Calculations on BeZnMg₆S₈ in Amm2, orthorhombic with PET-OMat-S+D3(BJ) (machine-learned potential) yield an average volume per atom of 20.7 Å³/atom.
With DFT-r2SCAN, we obtain for Mn6Sn2CN in C2/m (remark: doubtful) an average volume per atom of 14.0 Å³/atom.
Calculations on LiNaPb₂Br₆ in R3, rhombohedral with DFT-PBEsol yield an average volume per atom of 30.7 Å³/atom.
With rev-vdW-DF2, we obtain for OsHBr₆ in C2/m, monoclinic an average volume per atom of 26.2 Å³/atom.
Calculations on Sc₄Bi₄Te₃Se in I4mm, tetragonal with PET-MAD-S 1.6 (machine-learned potential) yield an average volume per atom of 26.8 Å³/atom.
Calculations on YbHg₃ in P6₃/mmc, hexagonal with MACE-MPA-0 (machine-learned potential) yield an average volume per atom of 24.7 Å³/atom.
With DFT-HSE06, we obtain for SrPtAl₃ in Fmm2, orthorhombic an average volume per atom of 20.8 Å³/atom.
With DFT-PBEsol, we obtain for Sc2Pd2Pb in P4/mbm an average volume per atom of 19.0 Å³/atom.
With DFT-HSE06, we obtain for MgCdSeTe in R3m an average volume per atom of 30.9 Å³/atom.
With r²SCAN+D3(BJ)-ATM+SOC, we obtain for ZrSe₅ in Cmcm, orthorhombic an average volume per atom of 26.5 Å³/atom.
With DFT-PBEsol, we obtain for Cd₂HgZnTe₄ in P1, triclinic an average volume per atom of 32.6 Å³/atom.
Calculations on Sc₂TiZn₃ in P4/mmm, tetragonal with PET-MAD-S 1.6 (machine-learned potential) yield an average volume per atom of 17.5 Å³/atom.